## Sr2NiPt3Si4 (space group P-4m2)
r2SCAN+rVV10 results
cell volume per atom: 17.7 A^3/atom

## LiAgGaBO4 (space group I-4)
r²SCAN results
electron band mass: 0.40 mₑ

## HgPb2S2Cl2 (space group C2/m)
SG4 results
calculated Eg (direct): 2.401 eV

## ZnHgCd4Te6 (space group P3m1)
Stillinger-Weber (force field) results
single-crystal elastic constant C44: 16.40 GPa
Poisson's ratio (Voigt–Reuss–Hill average): 0.314
longitudinal acoustic velocity (polycrystalline average): 3.351 km/s
transverse elastic wave velocity in the polycrystal: 1.745 km/s
Debye temperature from elastic wave velocities: 181.5 K